Formula, Symmetry, Theory, Remark, Energy difference ΔE with respect to the Fm-3m phase [meV/atom]
L12 Cu3Al, Pm-3m, LDA (VWN), doubtful: it includes the strain energy of another functional's geometry, -14.02
Ba2AuAs, R3m, PBEsol+SOC, doubtful: it includes the strain energy of another functional's geometry, 113.4